Calculations on a (100) thin film of Pd-Ni compound PdNi5 (about 8 Å thick ({110} on the underlying cubic axes), with Pt for the outermost Ni) with DFT-r2SCAN yield a magnetization M of 0.5 μB/atom.

With SCAN, we obtain for Th2FeReB8 in Amm2 a magnetization M of 0.2 μB/atom.

Calculations on a (0001) thin film of Ir-Ni compound Ir2Ni (about 13 Å thick ({111} on the underlying cubic axes)) with RPBE yield a magnetization M of 0.2 μB/atom.

Calculations on tetragonal Ti-W-Ni compound TiWNi2(110) in P4/mmm (5.6 Å film) with r²SCAN+rVV10 yield a magnetization M of 0.2 μB/atom.

With AM05, we obtain for orthorhombic Fe-Co compound Fe2Co(010) in Fmmm (9.9 Å film) a magnetization M of 2.3 μB/atom.

Calculations on rhombohedral CdFeCoSb2P6O24 in R3 with DFT-PBE (remark: doubtful) yield a magnetization M of 0.3 μB/atom.

With DFT-PBEsol, we obtain for YMn6SnGe5 in P-6m2 a magnetization M of 0.9 μB/atom.

Calculations on hexagonal YMn6Sn2Ge4 (yttrium manganese tin germanide) in P-6m2 with DFT-PBE yield a magnetization M of 0.9 μB/atom.

With DFT (LDA), we obtain for monoclinic Ti4CrWN6 (titanium chromium tungsten nitride) in C2/m a magnetization M of 0.2 μB/atom.

With DFT (LDA), we obtain for the (110) surface of PtMn in P4/mmm (10.1 Å film) (remark: not the ground state) a magnetization M of 2.2 μB/atom.

With DFT-PBE, we obtain for cubic Ta-Mo-Co compound Ta2MoCo in Fm-3m a magnetization M of 0.2 μB/atom.

With DFT-PBE, we obtain for orthorhombic Co-Ni-Cu compound CoNiCu(010) in Imm2 (9.0 Å film) a magnetization M of 0.8 μB/atom.